DFT results

- WC-type WN, cadmium-on-tungsten substitution (Cd_W), substituted fraction x = 1/18: r2SCAN meta-GGA unit cell dimension a 2.861 Å, c 2.930 Å, avg. dopant–NN distance (6 neighbors) 2.345 Å, change in average atomic volume 1.996 %
- Au6Ba2Ge3 in P-62m: r2SCAN meta-GGA unit cell dimension a 7.964 Å, c 4.657 Å, volumetric mass density 10.87 g/cm3, average nearest-neighbor distance ⟨dNN⟩ 2.720 Å, shortest interatomic contact 2.563 Å
- Zr5Si3 in Fmmm, Hf substituting for Zr (14-fold site), 1 in 20: r2SCAN meta-GGA unit cell dimension a 9.880 Å, unit cell dimension b 9.882 Å, c 12.50 Å, avg. dopant–NN distance (14 neighbors) 3.050 Å, change in average atomic volume -0.202 %
- FrCdP in P4/nmm: HSE06 hybrid DFT unit cell dimension a 4.552 Å, c 9.249 Å, volumetric mass density 6.349 g/cm3, average nearest-neighbor distance ⟨dNN⟩ 3.024 Å, shortest interatomic contact 2.734 Å
- ZnCu3Ni4 in I4/mmm: r2SCAN meta-GGA unit cell dimension a 3.970 Å, c 11.21 Å, volumetric mass density 9.227 g/cm3, average nearest-neighbor distance ⟨dNN⟩ 2.421 Å, shortest interatomic contact 2.416 Å
- V7Ge in Pm-3, silicon-on-germanium substitution (Si_Ge), substituted fraction x = 1/4: r2SCAN meta-GGA unit cell dimension a 4.733 Å, avg. dopant–NN distance (12 neighbors) 2.634 Å, change in average atomic volume -0.443 %
- GaIn5P6 in P3m1: r2SCAN meta-GGA unit cell dimension a 4.113 Å, c 20.33 Å
- RhBa2 in P-3m1: r2SCAN meta-GGA unit cell dimension a 4.538 Å, c 21.61 Å, volumetric mass density 4.880 g/cm3, average nearest-neighbor distance ⟨dNN⟩ 3.054 Å, shortest interatomic contact 3.035 Å
- V3RuNi3Si5 in R3m, Ta substituting for V (site 2 of 3), 1 in 9: r2SCAN meta-GGA unit cell dimension a 3.830 Å, c 39.84 Å, avg. dopant–NN distance (10 neighbors) 2.666 Å, change in average atomic volume 0.965 %
- Sn2Al3CoY3 in P-62m: r2SCAN meta-GGA unit cell dimension a 7.208 Å, c 4.269 Å, volumetric mass density 5.567 g/cm3, average nearest-neighbor distance ⟨dNN⟩ 2.744 Å, shortest interatomic contact 2.643 Å
- Ir3Cu4Al3 in P-1: GGA-PBEsol unit cell dimension a 2.825 Å, unit cell dimension b 5.847 Å, c 8.525 Å
- antifluorite Mg2Ge in Fm-3m, aluminum-on-magnesium substitution (Al_Mg), substituted fraction x = 1/32: r2SCAN meta-GGA unit cell dimension a 6.352 Å, avg. dopant–NN distance (4 neighbors) 2.662 Å, change in average atomic volume -0.690 %
- Sn5Ge6C in Cm: r2SCAN meta-GGA unit cell dimension a 15.51 Å, unit cell dimension b 4.123 Å, c 9.903 Å
- Ge11Si in Pm, phosphorus-on-silicon substitution (P_Si), substituted fraction x = 1/4: r2SCAN meta-GGA unit cell dimension a 6.952 Å, unit cell dimension b 4.002 Å, c 9.803 Å, avg. dopant–NN distance (4 neighbors) 2.433 Å, change in average atomic volume 0.825 %
- AlCo4Ti3 in P4/mmm, mercury-on-aluminum substitution (Hg_Al), substituted fraction x = 1/4: r2SCAN meta-GGA unit cell dimension a 4.193 Å, c 5.930 Å, avg. dopant–NN distance (8 neighbors) 2.673 Å, change in average atomic volume 1.379 %
- AlCr in Imma: r2SCAN meta-GGA unit cell dimension a 3.036 Å, unit cell dimension b 4.177 Å, c 8.172 Å
- Pd5Se in C2/m: r2SCAN meta-GGA unit cell dimension a 9.216 Å, unit cell dimension b 4.383 Å, c 5.434 Å, volumetric mass density 10.99 g/cm3, average nearest-neighbor distance ⟨dNN⟩ 2.550 Å, conventional-cell β 122.7 degrees
- SrCaNI in R3m, Sc substituting for Ca, 1 in 7: r2SCAN meta-GGA unit cell dimension a 3.881 Å, c 22.47 Å, avg. dopant–NN distance (3 neighbors) 2.161 Å, change in average atomic volume -1.687 %
- ZnNiFe2N in P4/mmm, manganese-on-nickel substitution (Mn_Ni), 16.7% Mn substitution: r2SCAN meta-GGA unit cell dimension a 3.773 Å, c 3.839 Å, avg. dopant–NN distance (2 neighbors) 2.003 Å, change in average atomic volume 1.075 %
- Co2RuHfB in P2/m: GGA-PBEsol unit cell dimension a 3.848 Å, unit cell dimension b 3.848 Å, c 4.041 Å
- ZrSc3Sb2 in P-4m2: r2SCAN meta-GGA unit cell dimension a 4.240 Å, c 7.790 Å
- Ag3AsS4 in Pmn21, selenium-on-silver substitution (Se_Ag) (site 2 of 2), substituted fraction x = 1/12: r2SCAN meta-GGA unit cell dimension a 7.948 Å, unit cell dimension b 6.943 Å, c 6.609 Å, avg. dopant–NN distance (4 neighbors) 2.811 Å, change in average atomic volume 0.785 %
- Y2Pd4GaSn3 in C222, Pt substituting for Pd (site 2 of 3), 1 in 12: r2SCAN meta-GGA unit cell dimension a 6.160 Å, unit cell dimension b 6.204 Å, c 10.87 Å, avg. dopant–NN distance (4 neighbors) 2.650 Å, change in average atomic volume 0.034 %
- Y2MgSiO6 in R-3: r2SCAN meta-GGA unit cell dimension a 5.306 Å, c 12.62 Å
- Zn2BaGeSi in I4mm: r2SCAN meta-GGA unit cell dimension a 4.520 Å, c 10.28 Å
- InTa4Se4S4 in F-43m: r2SCAN meta-GGA unit cell dimension a 10.47 Å, volumetric mass density 7.417 g/cm3, average nearest-neighbor distance ⟨dNN⟩ 2.461 Å, shortest interatomic contact 2.415 Å
- Ru6Pd in C2/m: r2SCAN meta-GGA unit cell dimension a 4.651 Å, unit cell dimension b 2.682 Å, c 15.49 Å, volumetric mass density 12.31 g/cm3, average nearest-neighbor distance ⟨dNN⟩ 2.643 Å, mean separation ⟨d⟩ between palladium and its 12 closest neighbors 2.728 Å
- Zn3S2Se in P-4m2, N substituting for S (site 2 of 2), 1 in 16: r2SCAN meta-GGA unit cell dimension a 3.842 Å, c 16.38 Å, avg. dopant–NN distance (4 neighbors) 1.962 Å, change in average atomic volume -2.114 %
- Al2CuZr in P4/mmm, zinc-on-aluminum substitution (Zn_Al), substituted fraction x = 1/16: r2SCAN meta-GGA unit cell dimension a 4.040 Å, c 3.969 Å, avg. dopant–NN distance (12 neighbors) 2.839 Å, change in average atomic volume -0.115 %
- Al3Cu2NiIr2 in Cmm2: r2SCAN meta-GGA unit cell dimension a 5.195 Å, unit cell dimension b 7.618 Å, c 5.228 Å
- Co7Ti4Ge6 in Im-3m, bismuth-on-germanium substitution (Bi_Ge), substituted fraction x = 1/12: r2SCAN meta-GGA unit cell dimension a 7.656 Å, avg. dopant–NN distance (5 neighbors) 2.543 Å, change in average atomic volume 2.598 %
- Au in Fm-3m, Ru substituting for Au, 1 in 27: r2SCAN meta-GGA unit cell dimension a 4.112 Å, avg. dopant–NN distance (12 neighbors) 2.877 Å, change in average atomic volume -0.779 %